Compound, Space group, System, Method, Intragrain lattice thermal conductivity along a for a grain size of 100 nm [W/m-K], Lattice thermal conductivity κL of an individual 100 nm crystallite along the b axis [W/m-K], Lattice contribution to the thermal conductivity along c within one grain of size 100 nm [W/m-K]
CoNa4O6Te, "P2/c, monoclinic", at a temperature of 600 K, r2SCAN+U, 1.6, 1.3, 1.9
CoLaO6Se, "P312, trigonal", at a temperature of 600 K, r2SCAN+U, 4.6, 4.6, 3.1
La2Zr2O5Se2, I4/mmm, at 300 K, DFT (r2SCAN), 5.9, 5.9, 1.5
LaSeF (lanthanum fluoride selenide), "P6_3/mmc, hexagonal", at a temperature of 600 K, DFT (r2SCAN), 2.1, 2.1, 1.9
EuCoOS, P63mc, at 300 K, DFT (r2SCAN), 6.3, 6.3, 2.2
cobalt gallium aluminum oxide (CoGaAlO4), "P4_122, tetragonal", at a temperature of 600 K, r2SCAN+U, 5.1, 5.1, 5.8
barium calcium arsenide (BaCa2As2), "P-3m1, trigonal", at a temperature of 600 K, r2SCAN+rVV10, 1.4, 1.4, 1.0
copper molybdenum selenide (Cu2MoSe4), "P-42m, tetragonal", at a temperature of 600 K, r2SCAN+rVV10, 2.4, 2.4, 0.42
CaCr2O4 (calcium chromite), "Pnma, orthorhombic", at a temperature of 600 K, r2SCAN+U, 4.9, 11, 5.5
BaBe2O7Si2, "Pnma, orthorhombic", at a temperature of 600 K, DFT (r2SCAN), 2.5, 2.5, 2.7
SiTe2 (silicon ditelluride), "I-42d, tetragonal", at a temperature of 300 K, r2SCAN+rVV10, 2.2, 2.2, 2.5
chalcopyrite GeMgSb2, -, at a temperature of 300 K, r2SCAN+rVV10, 3.6, 3.6, 3.4
MgO8P2Sn, "C2/m, monoclinic", at a temperature of 600 K, DFT (r2SCAN), 3.1, 4.3, 2.2
strontium calcium selenide (SrCa2Se3), "P-3m1, trigonal", at a temperature of 600 K, r2SCAN+rVV10, 3.5, 3.5, 3.2
BiRuS, P21/c, at 300 K, DFT (r2SCAN), 5.2, 5.4, 5.2
Ba3NiSn2O9, P-3m1, at 600 K, r2SCAN+U, 1.8, 1.8, 1.6
strontium gallium aluminum telluride (SrGaAlTe4), "P4/nbm, tetragonal", at a temperature of 300 K, r2SCAN+rVV10, 1.1, 1.1, 1.7
Mg3Se2Te, "Cc, monoclinic", at a temperature of 300 K, r2SCAN+rVV10, 4.9, 4.2, 5.1
strontium nickel oxide (SrNi2O4), "P2_1/m, monoclinic", at a temperature of 300 K, r2SCAN+U, 5.9, 2.5, 3.8
calcium indium phosphide (CaIn2P2), "P6_3/mmc, hexagonal", at a temperature of 300 K, DFT (r2SCAN), 3.6, 3.6, 2.5
strontium aluminum phosphide (SrAl2P2), "P6_3/mmc, hexagonal", at a temperature of 600 K, DFT (r2SCAN), 4.5, 4.5, 2.2
zinc indium chromium sulfide (ZnInCrS4), "Imma, orthorhombic", at a temperature of 300 K, DFT (r2SCAN), 4.2, 3.4, 3.1
strontium calcium tungsten nitride (SrCa2WN4), "Pbca, orthorhombic", at a temperature of 600 K, DFT (r2SCAN), 1.2, 1.0, 1.2
In2S3TeZn, "P2/m, monoclinic", at a temperature of 300 K, r2SCAN+rVV10, 2.9, 3.8, 0.70